Calculations on WGeSi (Cm, #8) with MACE-MPA-0 (machine-learned potential) yield a lowest zone-center optical phonon frequency (negative if imaginary) of 116.2 cm-1. Calculations on SnGe2SeTe2 (P3m1, #156) with PET-OMAD-S (machine-learned potential) yield a lowest zone-center optical phonon frequency (negative if imaginary) of 59.34 cm-1.